Computed values

At the r2SCAN level, a Na interstitial defect (Na_{i}) in β-Si3N4 (charge +1) (remark: rough, as an atom is too loosely held to be harmonic) shows a minimum principal value of the onsite force-constant tensor Φ_ii of the sodium atom of 0.5 eV/Å², a middle eigenvalue of the on-site force-constant matrix of Na of 7.1 eV/Å² and an on-site force constant of Na along the stiffest direction of 7.1 eV/Å².